First-principles data

compound & space group & system & functional & result \\
\hline
Cr₃MnSe₈ & R3̄m, no. 166 & -4.5% (0001) biaxial strain, out-of-plane dimension fixed & HSE & net spin moment 0.86 μB per atom \\
SnTaMoS₆ & P3m1, no. 156 & - & PBEsol+SOC & DOS within ~0.2 eV of E_F 0.346 states/eV per atom \\
LaFCl₂ & R3m, no. 160 & - & vdW-DF-cx & calculated direct band gap 4.053 eV \\
Sc₂In₂N₃F₃ & C2, no. 5 & - & r²SCAN & average of the 4 shortest interatomic distances from the N site 2.165 Å \\
MgZrN₂ & I4₁/amd, no. 141 & - & GGA-PBEsol & compression modulus 198 GPa \\
V₂Si & I4/mmm, no. 139 & - & r²SCAN-L & ΔE_f -0.39 eV per atom \\
Ba2YBiO2Te3 & Cm & - & GGA-PBEsol & ΔE_f -1.85 eV per atom \\
Cs2CdPb & Cmcm & - & optB88-vdW & compression modulus 14 GPa \\
Nb₂MoCu & P4/mmm, no. 123 & - & HSE12s & DOS within ~0.2 eV of E_F 0.655 states/eV per atom; average electron speed at the Fermi level 4.822 10⁵ m/s \\
Mg₂SiS₄ & P3̄m1, no. 164 & - & MACE-MPA-0 (machine-learned potential) & Hill shear modulus 22.28 GPa; Hill Young's modulus E_H 58.59 GPa; C11 72.14 GPa; C12 41.98 GPa; C13 31.81 GPa; C33 128.0 GPa \\
WTe₃ & Cmcm, no. 63 & - & HSE & calculated energy gap 0.00 eV \\
Hf2Ir2Co2InPb & P-4m2 & - & r²SCAN & average volume per atom 16.7 A^3/atom \\